Computed values

DFT (r2SCAN) predicts that In6PAs5 (R3) has a median energy of the optical transitions of 3.595 eV.

r2SCAN+D3(BJ) gives N (#71) a median energy of the optical transitions of 11.80 eV.

M06-2X predicts that SnRaLiNaSe4 (#82) (remark: doubtful: the result may have an error that comes from the set-up or the analysis) has a median energy of the optical transitions of 9.180 eV.

HSE06+BSE gives MgGa2SnO6 (R3) a median energy of the optical transitions of 9.019 eV.

mBJ gives rock-salt SnTe (Fm-3m) (+1.5% uniaxial strain along [111], other dimensions held) a median energy of the optical transitions of 1.614 eV.

DFT (r2SCAN) predicts that AlGa4CuTe8 (#111) ([001] axis strained uniaxially by -1.5%) has a median energy of the optical transitions of 3.869 eV, an energy relative to the unstrained cell of 0.913 meV/atom and a uniaxial stress, positive in tension of -0.620 GPa.

MS-PBEl gives YO2 (C2/m) a median energy of the optical transitions of 9.546 eV.

MVS gives Bi2Ca2KCs (#99) a median energy of the optical transitions of 4.181 eV.

mBJ gives SiGeO4 (#82) a median energy of the optical transitions of 15.70 eV.

DFT (LDA) gives HgZnMg4As4 (#156) ([0001] axis strained uniaxially by -3%) a median energy of the optical transitions of 2.938 eV, an energy relative to the unstrained cell of 5.365 meV/atom and a uniaxial stress, positive in tension of -2.825 GPa.

rev-vdW-DF2 gives Hf2TeOH2Br2 (#6) a median energy of the optical transitions of 4.987 eV.

DFT (r2SCAN) gives NiFr2H4 (#139) (under 1.5 GPa) a median energy of the optical transitions of 7.397 eV.

revTPSS gives AlScGa4Y2N8 (#38) a median energy of the optical transitions of 5.788 eV.

HSE06+BSE predicts that TaAlPb2O6 (#225) has a median energy of the optical transitions of 6.393 eV.

rev-vdW-DF2 predicts that Zr2TiS5Se (#8) (-0.75% biaxial strain parallel to (001)) has a median energy of the optical transitions of 2.332 eV, an energy relative to the unstrained cell of 0.770 meV/atom and a mean in-plane stress, positive in tension of -0.646 GPa.

rev-vdW-DF2 predicts that HfOI2 (#160) (under 1.5 GPa) has a median energy of the optical transitions of 4.521 eV.